{"compound": "trigonal PbInPuCl6", "space_group": "P-31c, trigonal", "method": "r2SCAN+rVV10", "formation enthalpy [eV per atom]": -1.75}
{"compound": "cubic Rb2MnPdBr6", "space_group": "Fm-3m, cubic", "method": "r2SCAN+U+rVV10", "formation enthalpy [eV per atom]": -1.28}
{"compound": "hexagonal Y6NiGa2", "space_group": "P-62m, hexagonal", "method": "r2SCAN meta-GGA", "formation enthalpy [eV per atom]": -0.41}
{"compound": "tetragonal NbMoGa", "space_group": "I4mm, tetragonal", "method": "r2SCAN meta-GGA", "formation enthalpy [eV per atom]": -0.22}